crystal; space group; theory; remark; highest Γ-point phonon frequency [cm⁻¹]
CsNaPbF6; P312; GGA-PBEsol; without LO-TO splitting; 483